the gas-phase reaction SiF3(OEt) → SiF3(OH) + C2H4 by ωB97M-V//PBE0-D3(BJ) (remark: not checked against measurements) -> ΔH‡ (298 K), one step 242.7 kJ mol⁻¹, single-step Gibbs free energy barrier at 298 K and 1 bar 241 kJ mol⁻¹, single-step Gibbs free energy barrier at 500 K and 1 bar 239 kJ mol⁻¹, single-step Gibbs free energy barrier at 700 K and 1 bar 238 kJ mol⁻¹
Ga-Zn-O in the amorphous phase (Ga:Zn at. ratio 1:5), H atom (neighbours Zn at 1.66 Å (which has 3 O), Zn at 1.72 Å (2 O), Zn at 2.11 Å (3 O); nearest O at 2.70 and 2.81 Å) at an O vacancy holding two H (charge 0; as two H on metals; the missing O was bonded to 4 Zn; nearest metals Zn at 1.7 Å, Zn at 1.8 Å, Zn at 2.8 Å, Zn at 2.9 Å and Zn at 3.7 Å) by LAK on r²SCAN geometries (remark: such values missed their lab check, which had only other elements; a learned potential made the glass) -> ²H quadrupolar coupling constant (C_Q) 0.064 MHz, quadrupole asymmetry parameter η 0.27
amorphous In-Ga-Zn oxide (In:Ga:Zn = 1:1:4), O atom (neighbours Ga at 1.86 Å (which has 3 O), Zn at 1.95 Å (4 O), Zn at 1.95 Å (4 O); 3.2 Å from the defect) at an O vacancy (charge +1; the missing O was bonded to 1 In, 1 Ga and 2 Zn; nearest metals Ga at 1.8 Å, Zn at 2.0 Å, In at 2.5 Å, Zn at 2.6 Å and Ga at 3.2 Å) by HSE06 on r²SCAN geometries (remark: not checked against measurements; a learned potential made the glass; this form is never the stable one in HSE06) -> isotropic component of the ¹⁷O hyperfine tensor -44.5 MHz, ¹⁷O hyperfine principal value (smallest in magnitude) -32.3 MHz, ¹⁷O hyperfine principal value (intermediate in magnitude) -32.5 MHz, ¹⁷O hyperfine coupling Azz (largest-magnitude principal value) -68.6 MHz
second transition state in the aqueous cleavage of the Si-O bond of Si(CH=CH2)(OH)2-OSiH3 (a cluster model of a low-k film or a silane's monolayer) by F⁻, 3 further explicit waters, etchant at 1 mol/L, associative path; at this point: Si-O breaks by B3LYP-D4/C-PCM -> Si-O bond distance (bond to the leaving group) 2.333 angstrom, magnitude of the imaginary frequency ν‡ 160 cm⁻¹
a-In–Ga–Zn–O with cation ratio In:Ga:Zn = 5:1:6, O atom (neighbours Zn at 1.95 Å (which has 4 O), Zn at 2.03 Å (4 O), Zn at 2.10 Å (4 O), In at 2.12 Å (4 O); 2.12 Å from the defect) at an O vacancy (charge +2; the missing O was bonded to 2 In and 2 Zn; nearest metals Zn at 2.0 Å, Zn at 2.4 Å, In at 2.4 Å, In at 2.7 Å and Zn at 3.0 Å) by LAK ΔSCF on r²SCAN geometries (remark: not checked against measurements; a learned potential made the glass; without the cell's charged background, about 0.2 eV higher per unit of positive charge) -> O 1s core-level binding energy shift relative to the O average in the defect-free film 0.37 eV
gaseous MnO2Cl⁻, quartet, anion of: chlorodioxomanganese by ωB97M-V//ωB97X-D3(BJ) (remark: a ground state's spin is unsure) -> electronic energy difference E(doublet) − E(quartet) 0.27 eV
a-SiO2 slab with 4.1 surface OH per nm², reaction O-[C4H12NSi]* + Ti(NMe2)4 → O-Ti(NMe2)3* + [C4H12NSi]NMe2 (Ti(NMe2)4 = tetrakis(dimethylamido)titanium) at a full inhibitor layer of bis(dimethylamino)dimethylsilane (bound by SiMe2(NMe2)2 + H* → SiC4H12N* + C2H7N; 2.1 per nm²), 1.45 nm² cell by HSE06-D3(BJ)//r²SCAN+rVV10 (remark: not checked against measurements; an unconfirmed saddle; one patch of a glass that a learned potential made; the slab has a lower form) -> transition-state energy referenced to the reactants at infinite separation 1.68 eV, reaction barrier from the adsorbed state 2.45 eV
reaction of [Cu(H2O)6]²⁺ with CO3²⁻ in water to give [Cu(CO3)(H2O)4] and 2 H2O, ligand, in any protonation state: carbonate by r²SCAN-D4/SMD//B3LYP-D4 with no outer waters (remark: the same calculation in ωB97M-V/SMD missed its lab check; the method's mean absolute error on like measurements is 8.8 log units) -> log stability constant (log₁₀ K) at 25 °C 26.5
amorphous InGaZnO4 of low density (5.53 g/cm³), In atom (bonded to 4 O; 2.92 Å from the defect) at an O vacancy (charge 0; the missing O was bonded to 3 In and 1 Zn; nearest metals In at 1.7 Å, Zn at 2.0 Å, In at 2.5 Å, In at 2.9 Å and In at 2.9 Å) by LAK on r²SCAN geometries (remark: such values missed their lab check, which had only other elements; a learned potential made the glass) -> ¹¹⁵In C_Q 174 MHz
wurtzite AlN containing 33.3 at.% gadolinium relative to total cations, (0001) film at 0% biaxial strain, one quasi-random Al32Gd16N48 cell by PBEsol (remark: not checked against measurements) -> c-axis longitudinal speed of sound under open-circuit conditions 6.72 km/s
Mo self-diffusion along the Σ11 (113)[1-10] symmetric tilt grain boundary in bcc Mo by r2SCAN (remark: this method missed its lab check) -> vacancy migration barrier along [1-10] (Mo vacancy) 1.16 eV, vacancy migration barrier along [33-2] (Mo vacancy) 1.16 eV, Mo self-interstitial migration energy along [1-10] 0.87 eV, Mo self-interstitial migration energy along [33-2] 1.12 eV
BaTiO3 (perovskite), (001) film at +2% biaxial strain, space group Amm2, pseudocubic axes a ≤ b by r²SCAN+rVV10 (remark: not checked against measurements) -> avg. Ti polar shift ∥ a 0.161 angstrom, average polar shift of Ti in the b direction 0.161 angstrom, average polar shift of Ti in the c direction 0.000 angstrom